Computed values

## Ti2ZnN (space group Cmcm, No. 63)
DFT-r2SCAN results
width of the hyperbolic range of photon energy: 0.00 eV
chroma C*: 3
lightness L*: 78
redness a*: -2
yellowness b*: 3
least plasma energy over polarisations: 2.47 eV